Calculated properties

## initially bare TiN(111), ending in Ti, after replacing 6.5 N per nm² by 3 Cl each, 0.93 nm² cell
r2SCAN+rVV10 results
remark: a rebuilt layer, which a real surface needn't reach; from a provisional projection; r2SCAN+rVV10's magnetism here may be an artefact; the slab may be too thin
mean Cl-Ti ICOHP (added Cl bonded to 3 Ti): -2.35 eV
mean Cl-Ti bond order ICOBI (added Cl bonded to 3 Ti): 0.35